{"compound": "BaRuAs", "space_group": "P4/nmm", "method": "r²SCAN+rVV10", "ε′(633 nm)": 1.1, "ε2 at 633 nm": 10}
{"compound": "EuVF6", "space_group": "R-3", "method": "r²SCAN+U", "average partial charge on europium by Bader partitioning [e]": 2.20, "average partial charge on vanadium by Bader partitioning [e]": 2.25, "average partial charge on fluorine by Bader partitioning [e]": -0.74}